First-principles data

r2SCAN on HSE06 geometries gives C on N's site next to Hf on Al's site in wurtzite AlN in P63mc (charge -1, spin 1/2, about Cs symmetry, nucleus: N with 4 Al at 1.85 to 1.91 Å, 3.6 Å from the atom with the most spin) a ¹⁴N quadrupole coupling constant e²qQ/h of -0.22 MHz and a ∫(ρ↑ − ρ↓) dV over the atom's Voronoi cell of 0.070 electrons.
DLPNO-CCSD(T)/CBS//B3LYP-D4 plus ωB97M-V/SMD solvation predicts that the rupture of the Si–N linkage of SiF3–NHSiH3 (a molecular model of silicon nitride) on reaction with the F⁻ ion in water (2 additional explicit water molecules, 1 M etchant, associative mechanism) (remark: this method missed its lab check; ωB97M-V's Si-N barriers are far below those from measured etch rates) has a Gibbs free energy of activation ΔG‡ at 25 °C for the greatest climb from the reactants or any previously reached minimum of 61.6 kJ mol⁻¹ and a log10(k_Eyring/s⁻¹) per bond at 25 °C with 1 mol/L etchant of 2.0.
RPBE ΔSCF on r2SCAN+rVV10 geometries predicts that a surface Ni atom (bonded to 4 Si, and to Cl and W of the adsorbate; 0.3 Å above the adsorbate-free surface's top heavy atom) beside reacted WCl5 (split into Cl4W (on Ni and Si) and Cl (on Si)) on clean NiSi(010) (Pnma setting, b the shortest axis) (coverage 0.89 × 10¹⁴ cm⁻²) (remark: its lab check passed, but had no case like this; the thin slab distorts; the surface is metastable, as it has a lower form; other products may be lower) has a Ni 2p3/2 relative binding energy (substrate line set to zero) of -0.70 eV.
RPBE//rev-vdW-DF2 gives Al(CH3) adlayer on Al-terminated Ni2Al3(10-11) (supercell area of 1.21 nm²) (remark: not checked against measurements) a mean energy of formation per adsorbate from Al(s), CH4(g) and H2(g) at 0.8 per nm² of 0.11 eV, a mean energy of formation per adsorbate from Al(s), CH4(g) and H2(g) at 4.1 per nm² of 0.21 eV, a mean energy of formation per adsorbate from Al(s), CH4(g) and H2(g) at 5.8 per nm² of 0.24 eV, a mean energy of formation per adsorbate from Al(s), CH4(g) and H2(g) at 8.3 per nm² of 0.40 eV, a mean energy of formation per adsorbate from Al(s), CH4(g) and H2(g) at 9.1 per nm² of 0.64 eV and a mean energy of formation per adsorbate from Al(s), CH4(g) and H2(g) at 9.9 per nm² of 0.84 eV.
HISS predicts that an O vacancy near the interface of amorphous La2O3 on amorphous SiO2 (1.5 Å into the amorphous La2O3 from interface 2, at a site bonded to 4 La) (remark: one site in one model; a nearby site is lower; a lower state of another sort isn't counted; not converged with the cell's size; the same calculation in HSE06 missed its lab check) has a (+1/0) charge transition level above the VBM of amorphous La2O3 of 4.10 eV.
B3LYP-D4/C-PCM gives H3PO4-assisted hydrolysis of the Si–N bond in the SiCN cluster model Si(NH2)3-NHSi(CH3)3 in aqueous solution (3 additional explicit water molecules, 1 M etchant, associative mechanism) (remark: this method missed its lab check; probably overstates the barrier, as another protonated group would leave first; another of the molecules may react from a side branch more easily; rough, as its top isn't a saddle; ωB97M-V's Si-N barriers are far below those from measured etch rates) a free energy difference at 25 °C between the two points that fix the ωB97M-V barrier (upper minus lower) of 35.0 kJ mol⁻¹.
HSE06-D3(BJ)//r2SCAN+rVV10 gives the reaction SiCl4(g) → SiCl3* + Cl* (dissociative adsorption) at two top atoms that face each other across a trough (bare Si and bare Si) on H/Si(110) surface, H-covered everywhere but the reaction site (1.25 nm² supercell) (remark: r2SCAN+rVV10 missed its lab check on barriers) an activation energy from the adsorbed state of 0.59 eV, an apparent activation energy (TS relative to the separated reactants) of 0.11 eV, a ΔE‡_rev of 2.60 eV and an effective energy barrier (largest climb from any state to any later state on the path) of 0.59 eV.
r2SCAN+rVV10 gives O/Ir(111) with 7.9 O atoms nm⁻² adsorbed on the originally clean surface (0.76 nm² supercell) (remark: from a provisional projection) an average ICOHP(O–Ir) (added O at fcc site, bound to 3 Ir) of -3.37 eV and an avg. O-Ir ICOBI bond order (fcc hollow, added O bonded to 3 Ir) of 0.44.
r2SCAN+rVV10 gives the reaction O-AlMe(OiPr)* + H2O → O-Al(OH)(OiPr)* + CH4 (co-reactant's ligand exchange; following O-H* + AlMe2(OiPr) → O-AlMe(OiPr)* + CH4; the grafted Al is bonded to two O and one OH of the surface) on hydroxylated m-HfO2(001) surface with 7.6 nm⁻² of bridging OH (cell area 1.06 nm²) a highest occupied orbital energy E_HOMO of the unreacted slab (vacuum level at zero) of -6.45 eV, a lowest unoccupied energy level of the starting slab with respect to vacuum of -2.20 eV, a top of the slab's occupied states referenced to vacuum after the step once any gaseous product has left of -6.74 eV and a post-reaction slab LUMO (vs. vacuum, any volatile product removed) of -2.13 eV.
PBEsol on HSE06 geometries gives a Co substitutional (Co_Ge) in Ge-I (at the measured lattice, charge 0, spin 1/2, about C3v symmetry, nucleus: Co with 4 Ge at 2.35 to 2.38 Å, part of the defect and with the most spin) (remark: transition-metal guests' couplings missed their lab check; another electronic state than HSE06's; may be spin-contaminated; the orbital term is left out, and may be large) an A_iso(⁵⁹Co) of -45.8 MHz and a ⁵⁹Co dipolar hyperfine term A_dip (A∥ = A_iso + 2A_dip) of 76.4 MHz.
r²SCAN predicts that Bi at the Σ17 (530)[001] symmetric tilt grain boundary in bcc Mo (substituting for Mo 0.5 Å from the boundary plane, one solute atom per 0.87 nm²) (remark: this method missed its lab check) has a segregation energy relative to a substitutional site in bulk Mo (negative = favorable segregation) of -0.69 eV.
PBEsol ΔSCF on r2SCAN+rVV10 geometries gives a Si atom (bonded to H and 3 N) of intact adsorbed SiH(NMe2)3 on adsorbate-free W (110) facet (coverage 0.88 × 10¹⁴ cm⁻²) (remark: not checked against measurements; at best metastable, as a reacted form is lower) a core-level Si 2p3/2 binding-energy shift (relative to Si bonded to H and 3 N in gaseous SiH(NMe2)3, after adding the adsorbate-free surface's work function) of 0.34 eV.